First-principles data

Ba2BiNbO6 [C2/m], -0.8% uniaxial deformation along [001] | r²SCAN | strain energy 0.525 meV/atom | uniaxial stress σ (positive in tension) -1.318 GPa
ordered Sc0.25In0.25Al0.5N [P-4m2], -1.2% (100) biaxial strain | PET-MAD-S 1.6 (machine-learned potential) | strain energy 4.023 meV/atom | average in-plane stress (tensile positive) -4.309 GPa
ordered Cd0.5Hg0.5S0.5Te0.5 [Pmm2], +1.6% biaxial (001) strain at constant perpendicular cell length | PET-MAD-S 1.6 (machine-learned potential) | strain energy 4.708 meV/atom | average in-plane stress (tensile positive) 1.500 GPa
beta-lutetium disilicate, -3% (100) biaxial strain | PBEsol+D3(BJ) | strain energy 12.72 meV/atom | average in-plane stress (tensile positive) -5.564 GPa
Cs2RbAsF6 [Fm-3m], +0.8% uniaxial deformation along [110] | GGA-PBEsol | strain energy 0.078 meV/atom | uniaxial stress σ (positive in tension) 0.152 GPa
smithsonite (zinc(II) carbonate) [R-3c], -1% (11-20) biaxial strain | PET-MAD-S 1.6 (machine-learned potential) | strain energy 1.303 meV/atom | average in-plane stress (tensile positive) -2.244 GPa
Hf3S3SeTe2 [P31m], [11-20], [0001] shear strain component = +1.12% | r2SCAN+D3(BJ) | strain energy 0.093 meV/atom | shear stress component 0.101 GPa
Ba2Nb2O7 [C2/m], +1.5% uniaxial deformation along [010] | r²SCAN | strain energy 0.269 meV/atom | uniaxial stress σ (positive in tension) 0.292 GPa
HfTiS4 [P-3m1], +1.2% biaxial strain in the (0001) plane | r2SCAN+rVV10 | strain energy 3.070 meV/atom | average in-plane stress (tensile positive) 2.075 GPa
cubic monocalcium silicate perovskite, +1% uniaxial deformation along [001] | r²SCAN | strain energy 0.791 meV/atom | uniaxial stress σ (positive in tension) 2.753 GPa
In4Al3As2Sb5 [R3m], +3% strain along the [0001] axis, no transverse cell relaxation | r²SCAN | strain energy 8.520 meV/atom | uniaxial stress σ (positive in tension) 2.887 GPa
CuInTe2 [I-42d], -1% uniaxial strain along [100] | PET-OMAD-S (machine-learned potential) | strain energy 0.275 meV/atom | uniaxial stress σ (positive in tension) -0.291 GPa
elemental silicon-III, +1.5% biaxial (110) strain at constant perpendicular cell length | GGA-PBEsol | strain energy 5.484 meV/atom | average in-plane stress (tensile positive) 3.222 GPa
Pb3SnSe3Te [R3m], -1% (0001) biaxial strain | r²SCAN | strain energy 1.190 meV/atom | average in-plane stress (tensile positive) -0.682 GPa
GaAl3AsSb3 [P3m1], -1.2% uniaxial strain along [0001] | r²SCAN | strain energy 1.491 meV/atom | uniaxial stress σ (positive in tension) -1.433 GPa
B2AsN [P-4m2], +1.5% biaxial (001) strain at constant perpendicular cell length | r2SCAN+D3(BJ)-ATM | strain energy 6.457 meV/atom | average in-plane stress (tensile positive) 7.028 GPa
3R-MoSe2 [R3m], +1.2% biaxial strain in the (0001) plane | CHGNet 0.3.0+D3(BJ) (machine-learned potential) | strain energy 3.501 meV/atom | average in-plane stress (tensile positive) 2.269 GPa
I2Br [C2], +2% uniaxial deformation along [010] | rVV10 | strain energy 0.111 meV/atom | uniaxial stress σ (positive in tension) 0.049 GPa
LaLuV2O8 [I-4m2], -0.5% (001) biaxial strain | r2SCAN+rVV10 | strain energy 0.520 meV/atom | average in-plane stress (tensile positive) -1.226 GPa
Pb2SnSTe2 [P3m1], +1.6% biaxial (0001) strain at constant perpendicular cell length | r2SCAN+rVV10 | strain energy 4.925 meV/atom | average in-plane stress (tensile positive) 1.544 GPa
antiperovskite Sr3PbO, -2% (110) biaxial strain | AM05 | strain energy 7.661 meV/atom | average in-plane stress (tensile positive) -2.394 GPa
CrMn2Ni [Fm-3m], +3.6% (001) biaxial strain | MEAM (force field) | strain energy 10.41 meV/atom | average in-plane stress (tensile positive) 4.499 GPa
FrLiHgS2 [I-4m2], [110], [001] shear strain component = +0.75% | r²SCAN | strain energy 0.062 meV/atom | shear stress component 0.106 GPa
tungsten(IV) oxide (WO2) [Fm-3m], +1% (001) biaxial strain | PET-MAD-S 1.6 (machine-learned potential) | strain energy 3.852 meV/atom | average in-plane stress (tensile positive) 6.338 GPa
CuAl [Pm-3m], +0.8% (001) biaxial strain | rSCAN (remark: doubtful: the k-mesh, or the interpolation on it, may be too coarse) | strain energy -1.603 meV/atom | average in-plane stress (tensile positive) -2.788 GPa
HfRhNiCu [Pmmm], -1.6% biaxial strain in the (001) plane | PET-OMat-S (machine-learned potential) | strain energy 7.241 meV/atom | average in-plane stress (tensile positive) -5.370 GPa
ordered RbCl0.25Br0.75 [Pm-3m], +2.4% strain along the [110] axis, no transverse cell relaxation | PET-MAD-S 1.6+D3(BJ) (machine-learned potential) | strain energy 1.695 meV/atom | uniaxial stress σ (positive in tension) 0.564 GPa
Ga4P2AsSb [P3m1], -2% uniaxial strain along [1-100] | SG4 | strain energy 2.602 meV/atom | uniaxial stress σ (positive in tension) -2.006 GPa
CaMgPH [R-3m], +1% biaxial strain in the (11-20) plane | MACE-MPA-0 (machine-learned potential) | strain energy 1.052 meV/atom | average in-plane stress (tensile positive) 0.887 GPa
ordered Cd0.5Zn0.5Se [P-4m2], +2% biaxial (001) strain at constant perpendicular cell length | Stillinger-Weber (force field) | strain energy 8.680 meV/atom | average in-plane stress (tensile positive) 2.673 GPa
CuInSiS4 [I-4], -1% (001) biaxial strain | r2SCAN+D4 | strain energy 0.591 meV/atom | average in-plane stress (tensile positive) -0.448 GPa
PoTeSe4 [P2/m], +3.6% shear strain between [100] and [010] | r2SCAN+D3(BJ) | strain energy 3.334 meV/atom | shear stress component 1.037 GPa